Simulation summary

HSE06+SOC gives C6H4Cu2N4S2 [P21/c] a thermopower S (undoped, T = 900 K) of 756 uV/K.

r2SCAN meta-GGA gives CaPt [P63/mmc] a main component Vzz of the EFG tensor at Pt of -38.6 ×10²¹ V/m² and a platinum electric field gradient (EFG) asymmetry parameter of 0.00.

r2SCAN+rVV10 predicts that the 197Au Mössbauer spectrum of FrCeAuTe3 [Cmcm] has a quadrupole splitting (QS) at the Au site of -0.54 mm/s, a main component Vzz of the EFG tensor at Au of -5.05 ×10²¹ V/m² and a gold electric field gradient (EFG) asymmetry parameter of 0.18.

r2SCAN+rVV10 and PBEsol+U predicts that Ba2Cu2Se5U [C2/m] has a frequency of the highest polar LO mode of 223 cm^-1.

r2SCAN meta-GGA predicts that F7IrLa [P21/c] has an absolute local spin moment on Ir including SOC of 0.05 μB.

r2SCAN with HSE06 band edges gives Mo substituting for vanadium in N3Sr2V [C2/c] (optimal growth conditions for forming the defect) (remark: further charges may be stable) a formation energy (EF = Eg/2) of -0.53 eV.

r2SCAN with HSE06 band edges gives a Zr interstitial in N2OZr2 [P1] (optimal growth conditions for forming the defect) an E_f(q = +3, EF = E_VBM) of 0.36 eV.

r2SCAN meta-GGA predicts that the 193Ir Mössbauer parameters of Co3Ir [P-6m2] has a quadrupole splitting (QS) at the Ir site of 0.38 mm/s, a main component Vzz of the EFG tensor at Ir of 2.48 ×10²¹ V/m² and an iridium electric field gradient (EFG) asymmetry parameter of 0.00.

r2SCAN meta-GGA predicts that Ba6GaMg [I4/mmm] has a number of interstitial electrons per formula unit of 0.16.

r2SCAN+SOC gives Ni9SiV2 [P4/mmm] a magnetic anisotropy constant K of 0.15 MJ/m³ and a MAE of 0.061 meV per magnetic atom.

r2SCAN+rVV10 gives the 197Au Mössbauer parameters of AuRb2Se4V [Fddd] a quadrupole splitting (QS) at the Au site of -1.25 mm/s, a main component Vzz of the EFG tensor at Au of -11.7 ×10²¹ V/m² and a gold electric field gradient (EFG) asymmetry parameter of 0.15.

r2SCAN meta-GGA gives La4Ir2S [C2/m] a main component Vzz of the EFG tensor at Ir of -8.08 ×10²¹ V/m², an iridium electric field gradient (EFG) asymmetry parameter of 0.21, an abs(CQ) for Ir of 159 MHz and a highest pure quadrupole resonance frequency of iridium of 80.3 MHz.

r2SCAN meta-GGA predicts that Cs3F9Hg2 [P-3m1] has a main component Vzz of the EFG tensor at Hg of 7.16 ×10²¹ V/m², a mercury electric field gradient (EFG) asymmetry parameter of 0.37, an abs(CQ) for Hg of 67.0 MHz and a highest pure quadrupole resonance frequency of mercury of 34.2 MHz.

r2SCAN meta-GGA gives ordered Ba0.5Ca0.5Al [C2/m] a first-neighbor distance r(Al–Al) of 2.59 angstrom, a distance between the nearest calcium and aluminum atoms of 3.24 angstrom and a distance between the nearest barium and aluminum atoms of 3.62 angstrom.

r2SCAN meta-GGA gives CaF5Ir [C2/c] a main component Vzz of the EFG tensor at Ir of -22.7 ×10²¹ V/m² and an iridium electric field gradient (EFG) asymmetry parameter of 0.75.

HSE06 hybrid DFT predicts that AsMgMnO6 [P-31c] has a theoretical VBM–CBM gap of 0.16 eV.